- C15 HfW2 (Fd-3m): SevenNet-l3i5 (machine-learned potential) (remark: without LO-TO splitting) top optical phonon 245 cm-1